Calculated properties

At the rev-vdW-DF2 level, titanium niobium tungsten oxide (TiNb2WO10) (space group P2_1/m, #11) shows a mass per unit volume of 5.00 g/cm^3 and an E_hull (compound itself excluded from the hull) of 44 meV per atom. At the HSE06 level, In2P3N7 (space group P-42_1m, #113) shows a theoretical direct band gap of 3.43 eV and a bandgap calculated with spin–orbit coupling (SOC) of 2.92 eV. At the r2SCAN level, a (101)-oriented surface of strontium lanthanum copper sulfide (SrLaCuS3) (space group Pnma, #62) shows a surface energy γ of 0.66 J m⁻². According to HSE06, lead hafnium oxide (Pb3HfO8) (space group C2/c, #15) has a volume per atom of 13.2 Å³ per atom. According to evGW0, lithium molybdenum nitride (Li9MoN5) (space group I-4, #82) has a theoretical band gap of 4.05 eV. At the r2SCAN level, MgHfO3 (magnesium hafnate) (space group Pnma, #62) shows an E_f of -3.36 eV/atom. According to the study of a defect (r²SCAN, against HSE06's band edges), P_S in lutetium silver sulfide (LuAgS2) (space group P3m1, #156) has a defect formation energy at mid-gap under the most favorable growth conditions of 1.58 eV. According to r2SCAN, neutral V_O in BiIn3(BO3)4 (space group R-3c, #167) has a total magnetic moment change ΔM upon vacancy formation of 0.00 Bohr magnetons. At the r²SCAN+rVV10 level, the (10-14) surface of YBO3 (space group R-3c) shows a surface energy γ of 1.06 J m⁻². According to r2SCAN, InNbN2 (space group P63/mmc) has an E_f of -0.49 eV/atom. At the r²SCAN+rVV10, for its lowest face level, HgSe (mercury selenide) (space group Pmma, #51) shows a surface energy γ of 0.21 J m⁻² and an ionisation potential (IP) of the facet of 5.32 eV. At the r2SCAN level, yttrium hafnium tantalum germanide (Y2HfTa2Ge4) (space group P2_1/c, #14) shows a bulk modulus B0 of 134 GPa. According to HSE06, TlSe-type In0.5Ga0.5Se has a theoretical direct band gap of 0.17 eV. At the rev-vdW-DF2 level, palladium tungsten telluride (Pd2WTe6) (space group P-31m, #162) shows a mass per unit volume of 8.36 g/cm^3, an E_hull (compound itself excluded from the hull) of 164 meV per atom and a density of states at the Fermi level of 0.81 per eV per atom. At the r²SCAN+rVV10 level, silver cadmium aluminum sulfide (AgCd2AlS4) (space group Pmn2_1, #31) shows a bulk modulus B0 of 67 GPa. According to r2SCAN, FeCo4Ga5 (space group P4/mmm) has a mean formation energy of a set of vacancies of 0.17 eV.